Calculated properties

| formula | space group | case | functional | remark | result |
|---|---|---|---|---|---|
| Cu2MnSn | Cmcm | -2.25% biaxial strain in the (100) plane | DFT-LDA | - | calculated bandgap energy 0.00 eV |
| GeP (germanium phosphide) | - | two-dimensional (2D) nanosheet, biaxial strain ε_∥ = -2.4% | DFT (PBEsol) | - | ionization potential 5.47 eV |
| ZrTaN2 | P-6m2 | -0.75% uniaxial strain along [11-20] | PET-MAD-S 1.6 (machine-learned potential) | - | ΔE vs. the undeformed cell 0.899 meV atom⁻¹; longitudinal stress in uniaxial tension (+) or compression (−) -3.409 GPa |
| ZrNbO4 | P2_12_12 | lattice fixed to that of ZrTiO4 | r2SCAN meta-GGA | doubtful: a missing or small moment may come from starting with too little spin, or none | DOS within ~0.4 eV of E_F 0.503 states/eV per atom |
| NiFe | Cm | +2% (001) biaxial strain, out-of-plane dimension fixed | MEAM (force field) | - | ΔE vs. the undeformed cell 10.56 meV atom⁻¹; average in-plane stress (tensile positive) 6.971 GPa |
| HfZr2S6 | - | two-dimensional (2D) nanosheet, uniaxial ΔL/L_0 = +0.75% along the in-plane direction orthogonal to a shortest lattice vector | GLLB-SC | - | calculated E_g^dir 2.399 eV |
| InGa3Sb4 | Amm2 | - | DFT (PBE) | - | B_0 42 GPa |
| BiFeO3 | Pm-3m | - | PET-OMat-S (machine-learned potential) | - | relative energy vs. the R3c polymorph 216.3 meV atom⁻¹ |
| Re2O4Cl5 | P1 | - | HSE06@PBE | - | maximum local spin moment 0.678 μ_B |
| TaVO4 | Cmmm | lattice fixed to that of TaNbO4 | PW91 | - | net magnetic moment μ 0.32 μ_B/atom |
| SnGe2Si3N8 | Pm | +1.2% biaxial strain in the (001) plane | DFT (PBEsol) | - | maximum distance from N to its first-shell neighbors 2.013 angstrom; strain along the (001) plane normal -0.837 % |
| Y3In2Al2GaN8 | Cm | -1.2% uniaxial deformation along [100] | DFT-LDA | - | m_e* 0.45 m₀ |